Simulation summary

ordered Ge₀.₅Si₀.₅C in R3m was studied in DFT-HSE06 (remark: doubtful: it includes the strain energy of another functional's geometry), where its formation energy equals 0.7 eV/atom.

Within DFT (LDA), Mg₃S₂Se in P6₃mc (remark: doubtful: it includes the strain energy of another functional's geometry) is found to have a formation energy of -1.4 eV/atom.

Within RPA@r2SCAN, ScNiZnAl in F-43m is found to have a formation energy of -0.5 eV/atom.

Within DFT-HSE06, Co₈Zr₃Sc in R3m (remark: doubtful: it includes the strain energy of another functional's geometry) is found to have a formation energy of 0.2 eV/atom.

Within AM05, PbSiAs2 in I-42d is found to have a formation energy of 0.0 eV/atom.

Within PET-OMat-S (machine-learned potential), Y₃ScGeBiTe₂ in Pm is found to have a formation energy of -1.1 eV/atom.

Within DFT-r2SCAN, Ca2LaAgSe4 in Cmmm is found to have a formation energy of -1.9 eV/atom.

Within DFT-HSE06, Tl6OSe2 in P-3m1 is found to have a formation energy of -0.4 eV/atom.